Computed values

UNiP₂ [P4/nmm, #129], +1% (001) biaxial strain | DFT-PBEsol | (001) out-of-plane strain: -1.244 %
CuSnSb₂ [I-42d, #122], -1.5% (001) biaxial strain | DFT-r2SCAN | (001) out-of-plane strain: 2.283 %
VFe₂Ni₃ [P4/mmm, #123], +2.4% (001) biaxial strain | DFT-PBEsol | (001) out-of-plane strain: -2.262 %
Sr₂Rh₂GeSi [P4mm, #99], -2% (001) biaxial strain | DFT-r2SCAN | (001) out-of-plane strain: 2.380 %
Co₂Ni₉As [P4/mmm, #123], -0.8% (001) biaxial strain | DFT-PBEsol | (001) out-of-plane strain: 0.929 %
Pr2Zr2O5S2 [I4/mmm], -3% biaxial strain in the (001) plane | DFT-PBEsol | (001) out-of-plane strain: 3.039 %
Al₃N₂As [I-4m2, #119], -1.5% (001) biaxial strain | DFT-r2SCAN | (001) out-of-plane strain: 2.343 %
CuAu-ordered Ga₂PAs, -1% (001) biaxial strain | DFT-PBEsol | (001) out-of-plane strain: 0.890 %
Zr₅NiZn₄ [P4/mmm, #123], +1.6% (001) biaxial strain | DFT-r2SCAN | (001) out-of-plane strain: -2.051 %
Ta4FeP [P4/mcc], -1.2% biaxial strain in the (001) plane | DFT-r2SCAN | (001) out-of-plane strain: 1.008 %
Ir₅CoAl₄ [P4/mmm, #123], +1% (001) biaxial strain | DFT-PBEsol | (001) out-of-plane strain: -1.095 %
Fe3Ir [P4/mmm], +2.4% biaxial strain in the (001) plane | DFT-PBEsol | (001) out-of-plane strain: -2.722 %
Sr4Cr3O10 [I4/mmm], -0.8% biaxial strain in the (001) plane | DFT-r2SCAN (remark: not the ground state) | (001) out-of-plane strain: 0.333 %
YFeIrSi2 [I-4m2], +2% biaxial strain in the (001) plane | DFT-r2SCAN | (001) out-of-plane strain: -1.374 %
K6ZnCdH10 [I-42m], +1% biaxial strain in the (001) plane | DFT-r2SCAN | (001) out-of-plane strain: -0.670 %
Hf₂Ti₂MoIr₃ [I-4m2, #119], +1% (001) biaxial strain | DFT-r2SCAN | (001) out-of-plane strain: -0.691 %
VPd4Au3 [Fmmm], -3% biaxial strain in the (001) plane | DFT-r2SCAN (remark: doubtful: the cells may be in different spin or electronic states, so their differences needn't come from the stated change) | (001) out-of-plane strain: 4.511 %
Ta₄VMn₅ [P4/mmm, #123], +2% (001) biaxial strain | DFT-r2SCAN | (001) out-of-plane strain: -0.943 %
ZnHg4Se2Te3 [I-4m2], +1% biaxial strain in the (001) plane | DFT-r2SCAN | (001) out-of-plane strain: -1.380 %
Mg3Hg2Se5 [I-4m2], +0.75% biaxial strain in the (001) plane | DFT-HSE06 | (001) out-of-plane strain: -1.086 %
Y₂Pd₃ZnSi₄ [P-4m2, #115], +1% (001) biaxial strain | DFT-r2SCAN | (001) out-of-plane strain: -1.256 %
BaSrCo₄P₈ [P4/mmm, #123], +2% (001) biaxial strain | DFT-r2SCAN | (001) out-of-plane strain: -1.302 %
Nb₂MnFeIr₂Al₂ [P-4m2, #115], -0.75% (001) biaxial strain | DFT-PBEsol | (001) out-of-plane strain: 0.814 %
Ti₆CoPt [I4/mmm, #139], -2% (001) biaxial strain | DFT-r2SCAN | (001) out-of-plane strain: 2.786 %
Hf₃Ga₂ [P4/mbm, #127], +1% (001) biaxial strain | DFT-r2SCAN | (001) out-of-plane strain: -1.644 %
CuO2F [C2221], -3% biaxial strain in the (001) plane | r²SCAN+D3(BJ) | (001) out-of-plane strain: 2.893 %